First-principles data

Calculations on Fe9Ni2Pt5 (P4/mmm) with r2SCAN yield a total magnetic moment per atom of 1.93 μB per atom. With HSE06, we obtain for HoCu2O4 (C2/c) a crystal density of 7.87 g/cm^3. With HSE06, we obtain for Ca2FeGaO5 (Ima2) a calculated minimum vertical gap between the valence and conduction bands of 3.31 eV. With r2SCAN, we obtain for the (110) face of Mn2WSi (Fm-3m) (spin polarisation off) a γ_surf of 3.09 J/m2. With r²SCAN+rVV10, we obtain for MoSn3As6 (P21) a crystal density of 6.86 g/cm^3, an energy relative to the most stable decomposition products of 72 meV/atom, an E_coh of 3.55 eV/atom and a total DOS at the Fermi energy of 0.30 per eV per atom. Calculations on Li5Mn2CrTi2O10 (C2/m) with r²SCAN+U yield a total magnetic moment per atom of 0.00 μB per atom. With r²SCAN+rVV10, we obtain for WSbO5 (P1) a volume per atom of 12.5 Å3/atom. Calculations on Be4Co3Al5O16 (Pm) with HSE06 yield a B (HSE06) of 243 GPa, a HSE06 shear modulus G of 168 GPa and a Young's modulus calculated with HSE06 of 410 GPa. Calculations on CaLaThB3N6 (P-1) with HSE06 yield a calculated minimum vertical gap between the valence and conduction bands of 3.51 eV. Calculations on NaTiHg (Pmm2) with r2SCAN yield a volume per atom of 23.3 Å3/atom. Calculations on SiSb4 (P2/c) with r²SCAN+rVV10 yield a crystal density of 5.94 g/cm^3, an energy relative to the most stable decomposition products of 45 meV/atom, an E_coh of 3.16 eV/atom and a total DOS at the Fermi energy of 0.10 per eV per atom. Calculations on NiSc2O5 (C2/m) with r²SCAN+U yield a formation enthalpy of -2.74 eV/atom. With r2SCAN, we obtain for SrW5Ge3 (Cmcm) a formation enthalpy of 0.10 eV/atom. With r2SCAN, we obtain for the (105) face of AuGaTe2 (I-42m) a γ_surf of 0.18 J/m2. With HSE06, we obtain for AlOsO4 (I41md) a calculated band gap of 1.37 eV. Calculations on CoNi4Rh6Be4Al (P4/mmm) with r2SCAN (remark: the magnetic order is undecided) yield a total magnetic moment per atom of 0.38 μB per atom. With r2SCAN, we obtain for B3O3N (R32) a bulk modulus B0 of 102 GPa. Calculations on CaHfSe3 (Pnma) with r²SCANh yield a formation enthalpy of -1.84 eV/atom. With r²SCAN+rVV10, we obtain for NaGaSn7 (P-43m) a G-modulus of 28 GPa and an E-modulus of 69 GPa. Calculations on Ca2Y2MnFeZr2O12 (Cc) with HSE06 yield a calculated band gap of 2.54 eV. With r2SCAN, we obtain for In2MoO6 (P63/mcm) a volume per atom of 11.9 Å3/atom. With r2SCAN, we obtain for NaLaMgWO6 (F-43m) a G-modulus of 74.3 GPa and an E-modulus of 188 GPa. With r²SCAN+U, we obtain for Ga2MoO6 (P-1) a crystal density of 5.63 g/cm^3. With r2SCAN, we obtain for the (210) face of cobalt disulfide (Pa-3) a γ_surf of 0.90 J/m2.